Simulation summary

Calculations on the chalcopyrite CGSe(110) surface (space group I-42d, #122) (t_film = 7.9 Å) with PBE (remark: doubtful: it includes the strain energy of another functional's geometry) yield an E_surf of 0.31 J m⁻².

Calculations on the B32 CdLi(111) surface (t_film = 7.6 Å) with BLYP (remark: doubtful: it includes the strain energy of another functional's geometry) yield an E_surf of 0.71 J m⁻².

Calculations on the Fe4B3(001) surface (space group C2/c, #15) (t_film = 3.7 Å) with PET-OMat-S (machine-learned potential) yield an E_surf of 3.40 J m⁻².

With PBE, we obtain for the FeTeS(100) surface (space group Pmn21, #31) (t_film = 9.0 Å) (remark: doubtful: it includes the strain energy of another functional's geometry) an E_surf of 0.92 J m⁻².

With rigid-ion Morse (force field), we obtain for the B1 zinc monoxide(001) surface (t_film = 8.7 Å) an E_surf of 1.01 J m⁻².

With PBEsol, we obtain for the CoRh(11-20) surface (space group P-6m2, #187) (t_film = 9.3 Å) (remark: doubtful: it includes the strain energy of another functional's geometry) an E_surf of 2.71 J m⁻².

With PBEsol, we obtain for the HgCdS2(11-20) surface (space group P3m1, #156) (t_film = 4.2 Å) an E_surf of 0.26 J m⁻².

Calculations on the BiY2O2(100) surface (space group I4/mmm, #139) (t_film = 9.7 Å) with rev-vdW-DF2 (remark: doubtful: it includes the strain energy of another functional's geometry) yield an E_surf of 1.11 J m⁻².

Calculations on the Al4Ba(100) surface (space group I4/mmm, #139) (t_film = 13.7 Å) with SevenNet-0 (machine-learned potential) yield an E_surf of 0.56 J m⁻².

Calculations on the NiPdSi2(100) surface (space group Pmn21, #31) (t_film = 8.5 Å) with PBEsol yield an E_surf of 1.81 J m⁻².

Calculations on the (110) surface of HfSnS4 (space group Imma) (5.1 Å film) with PBEsol yield an E_surf of 0.44 J m⁻².

Calculations on the Bi2In2Ni3(001) surface (space group C2/m, #12) (t_film = 15.4 Å) with PBEsol yield an E_surf of 0.87 J m⁻².

Calculations on the SnNiCuAg(100) surface (space group Pmn21, #31) (t_film = 4.3 Å) with SevenNet-l3i5 (machine-learned potential) yield an E_surf of 0.95 J m⁻².

Calculations on the (11-20) surface of TiMoNH (space group R3m) (4.4 Å film) with PET-OMat-S (machine-learned potential) yield an E_surf of 2.15 J m⁻².

With MACE-MPA-0 (machine-learned potential), we obtain for the Sn3SeTe2(010) surface (space group C2/m, #12) (t_film = 6.6 Å) an E_surf of 0.39 J m⁻².

With revPBE, we obtain for a (11-20) slab of ZnZrO3 (zinc zirconate) (space group R3c, #161) (t_film = 7.9 Å) (remark: doubtful: it includes the strain energy of another functional's geometry) an E_surf of 1.03 J m⁻².

With PBEsol, we obtain for the Ni3Ru(100) surface (space group Pmmn, #59) (t_film = 8.2 Å) an E_surf of 2.35 J m⁻².

Calculations on the NiHfGeSi(100) surface (space group Pmn21, #31) (t_film = 7.8 Å) with LDA (remark: doubtful: it includes the strain energy of another functional's geometry) yield an E_surf of 1.59 J m⁻².

Calculations on the body-centered cubic molybdenum(111) surface (t_film = 7.3 Å) with PET-OMat-S (machine-learned potential) yield an E_surf of 3.07 J m⁻². Experimentally, Mo (Im-3m) has a mean surface energy of 1.96 J/m² (solid-vapor, at the melting point).

Calculations on the (100) surface of VMoPt4 (space group C2/m) (8.4 Å film) with MACE-MPA-0 (machine-learned potential) yield an E_surf of 2.12 J m⁻².

Calculations on the monoclinic tungsten diphosphide(100) surface (t_film = 3.7 Å) with PBE yield an E_surf of 1.48 J m⁻².

Calculations on the SnSiO4(010) surface (space group Cmmm, #65) (t_film = 6.5 Å) with LDA (remark: doubtful: it includes the strain energy of another functional's geometry) yield an E_surf of 1.39 J m⁻².

Calculations on the MoZrN2(11-20) surface (space group P-6m2, #187) (t_film = 4.5 Å) with PBEsol yield an E_surf of 1.90 J m⁻².

With PBEsol, we obtain for the Sr2Li2CTe(100) surface (space group Pmn21, #31) (t_film = 8.2 Å) an E_surf of 0.46 J m⁻².

Calculations on the GaIn2P3(010) surface (space group Imm2, #44) (t_film = 18.2 Å) with PBEsol yield an E_surf of 0.72 J m⁻².

Calculations on the (100) surface of HfZrAs4 (space group Pmn21) (5.5 Å film) with PET-OMat-S (machine-learned potential) yield an E_surf of 1.16 J m⁻².

Calculations on the (101) surface of stishovite (SiO2) (space group P42/mnm) (6.8 Å film) with PBE+D4 (remark: doubtful: it includes the strain energy of another functional's geometry) yield an E_surf of 2.26 J m⁻². In experiments on SiO2 (amorphous), the mean surface energy is 0.259 J/m² (296 K, heat of solution).

With PBEsol, we obtain for the (11-20) surface of HgCd2S2Se (space group P3m1) (6.3 Å film) an E_surf of 0.36 J m⁻².

Calculations on the NiPt3Si4(010) surface (space group P21/m, #11) (t_film = 8.8 Å) with r2SCAN yield an E_surf of 1.65 J m⁻².

With SevenNet-l3i5+D3(BJ) (machine-learned potential), we obtain for a (11-20) slab of Al2O3 (aluminum(III) oxide) (space group R-3, #148) (t_film = 9.6 Å) an E_surf of 2.05 J m⁻². In experiments on Al2O3 (phase not stated), the mean surface energy is 0.905 J/m² (polycrystal).

With PET-MAD-S 1.6 (machine-learned potential), we obtain for the wurtzite gallium mononitride(10-10) surface (t_film = 5.6 Å) an E_surf of 1.68 J m⁻².

With EAM (force field), we obtain for the (11-20) surface of FePtNi2 (space group P-6m2) (6.6 Å film) an E_surf of 2.23 J m⁻².